Computed values

low-cristobalite SiO₂ (101) facet terminated by single silanols at 4.9/nm², surface O atom (bonded to H and Si, and to Al of the adsorbate; level with the adsorbate-free surface's top heavy atom) beside the adsorbed product of the step O-AlCl2* + NH3 → O-AlCl(NH2)* + HCl (earlier: AlCl3 monomer binds at O-H and loses Cl as HCl), adsorbed at a surface density of 0.61 × 10¹⁴ per cm²; PBEsol ΔSCF on r²SCAN+rVV10 geometries (remark: its lab check passed, but had no case like this; the product may have lower forms); O 1s core ionization energy (relative to the vacuum level of the surface with no adsorbate, calibrated using one experimental peak): 540.32 eV; O 1s BE shift from the substrate signal: 2.38 eV
the aqueous cleavage of the Si-N bond of Si(CH3)(NH2)2-NHSiH3 (a cluster model of SiCN) by H3PO4, 3 further explicit waters, etchant at 1 mol/L, associative path; ωB97M-V/SMD//B3LYP-D4 (remark: this method missed its lab check); Int3 adduct free energy vs. free reactants (25 °C): -15.2 kJ mol⁻¹; Gibbs free energy change at 25 °C from the separated reactants to transition state 4 (in which 2 H transfers occur): -5.5 kJ mol⁻¹; Gibbs free energy change from the separated reactants to the fourth intermediate (an adduct) at 25 °C: -40.9 kJ mol⁻¹; relative free energy ΔG of the Si–N bond-breaking transition state TS5 at 25 °C (separated reactants taken as zero): -24.6 kJ mol⁻¹; ΔG of the product complex vs. separated reactants (25 °C): -85.5 kJ mol⁻¹